DFT results

- BaFe2P4O14 [C2/c]: PBEsol (remark: not the ground state) net magnetic moment 0.48 μB per atom
- cubic Co3Si [#221], FM ordering: MS1 net magnetic moment 0.85 μB per atom
- tetragonal MnCoNbSi2 [#119]: HSE12s (remark: not the ground state) net magnetic moment 1.03 μB per atom
- Cr4PdAlS8 [F-43m], spins up-up-down-down: WC net magnetic moment 0.00 μB per atom
- monoclinic VB2F8 [#12]: rev-vdW-DF2 net magnetic moment 0.27 μB per atom
- Co6AgRu2Al6 [Fmmm]: PBEsol net magnetic moment 0.49 μB per atom
- tetragonal Y2CoNi4Si3 [#115]: LDA net magnetic moment 0.18 μB per atom
- rhombohedral Ba4ZrTaRu2O12 [#166]: r²SCAN net magnetic moment 0.15 μB per atom
- K2NiF4-type La2NiO4, under +5.4% shear between [100] and [001]: PBEsol (remark: not the ground state) net magnetic moment 0.07 μB per atom
- orthorhombic MgNi2O3 [#65], in the MgCu2O3 lattice: r²SCAN net magnetic moment 0.26 μB per atom
- tetragonal CoPt2 [#139]: r²SCAN net magnetic moment 0.93 μB per atom
- tetragonal gadolinium vanadate [#141], +0.5% uniaxial strain parallel to [110]: HSE06 net magnetic moment 1.17 μB per atom
- tetragonal MnPd5As [#123], (001)-plane biaxial strain: -3%: r²SCAN (remark: not the ground state) net magnetic moment 0.00 μB per atom
- U2RhIn8 [P4/mmm]: LDA (remark: not the ground state) net magnetic moment 0.44 μB per atom
- VCdI4 [C2/m]: vdW-DF-C09 net magnetic moment 0.50 μB per atom
- triclinic MnZnF4 [#2]: r2SCANh (remark: not the ground state) net magnetic moment 0.83 μB per atom